Computed values

AlInSrTe4 (space group P4/nbm, tetragonal) | HSE06+SOC | S_undoped(600 K) with DOS scattering: -1058 uV/K